Computed values

When an O vacancy near the interface of amorphous SiO2 on amorphous InGaZnO4 (1.2 Å into the amorphous InGaZnO4 from interface 2, at a site bonded to 3 In) is calculated with TASK (remark: one site in one model; a metastable level in HSE06; the glass itself may hold the carrier; not converged with the cell's size; an unsure charge correction; the same calculation in HSE06 missed its lab check), the transition level above valence band of amorphous InGaZnO4 (-1/-2) is 1.77 eV.
We ran HISS on missing O atom near the interface of amorphous Al2O3 with amorphous InGaZnO4 (2.0 Å into the amorphous Al2O3 from interface 2) (remark: one site in one model; one charge is only metastable; the same calculation in HSE06 missed its lab check) and found that its transition level above valence band of amorphous InGaZnO4 (+1/0) is 3.57 eV.